[r2SCAN] LaPaAl₈C₈ (P1̄): formation energy = -0.29 eV per atom
[r2SCAN] Sr2CoVAsO3 (P4/nmm) (remark: the magnetic order is undecided): net magnetic moment μ = 0.00 μB per atom
[r2SCAN] Rb₃Sc₈S₁₂(001) surface (C2/m): specific surface energy = 0.42 J m-2
[r2SCAN+rVV10] BiSe2 (C2/m): mean atomic volume = 27.8 A^3/atom
[r2SCAN+rVV10] In₃SnTe₃I₂ (P3m1): formation energy = -0.46 eV per atom
[r2SCAN] Li₂ZnZrO₄ (I4̄m2): formation energy = -2.58 eV per atom
[r2SCAN] ZnBeTe₂ (I4̄2d): D_calc = 5.37 g/cm3, energy relative to competing phases = 7 meV/atom, cohesive energy = 2.96 eV per atom
[r2SCAN] orthorhombic LaLuO₃(100) surface: specific surface energy = 1.18 J m-2
[r2SCAN+D4] SbSeBr(0001) surface (P3̄m1): specific surface energy = 0.09 J m-2
[r2SCAN+rVV10] Nb₃Al₂C(110) surface (P4₁32): specific surface energy = 2.63 J m-2
[r2SCAN, against HSE06's band edges] BaSi₅BO₂N₇ (P1), Arᵢ: donor level below the CBM = 4.33 eV, acceptor level position above Ev = 4.72 eV, energy separation between the deepest defect level and the nearest band edge = 1.11 eV
[r2SCAN] fluorite-type MgF₂ (Fm3̄m): net magnetic moment μ = 0.00 μB per atom
[r2SCAN] Gd₆MnO₁₂ (R3̄): net magnetic moment μ = 2.26 μB per atom
[r2SCAN+rVV10] HgGeTe(011̄2) surface (P3m1): specific surface energy = 0.37 J m-2
[r2SCAN+U] SrLa15Ni8O32 (Cm): calculated electronic band gap = 0.00 eV
[r2SCAN+U] double perovskite Ba2NiMoO6 (Fm-3m), (111) surface: specific surface energy = 1.04 J m-2